Computed values

compound; symmetry; theory; result
CsRb2I3; P-3m1; GGA-PBEsol; "mh* (harmonic average over directions) 0.839 mₑ; arithmetic mean of the Voigt and Reuss shear moduli 7.57 GPa; Young's modulus (Voigt–Reuss–Hill average) 19.09 GPa; maximum phonon frequency at Γ (simulation cell) 68.61 cm-1; energy relative to the composition-weighted average of CsI and RbI in their Pm-3m forms 4.124 meV/atom; Poisson's ratio (Hill) 0.262"
Ca3Ga3SnGe2H3; R3, no. 146; GGA-PBEsol; "mh* (harmonic average over directions) 0.198 mₑ; arithmetic mean of the Voigt and Reuss shear moduli 39.09 GPa; Young's modulus (Voigt–Reuss–Hill average) 94.09 GPa; maximum phonon frequency at Γ (simulation cell) 1219 cm-1; energy relative to the composition-weighted average of CaGaGeH and CaGaSnH in their P3m1 forms 5.632 meV/atom; Poisson's ratio (Hill) 0.203"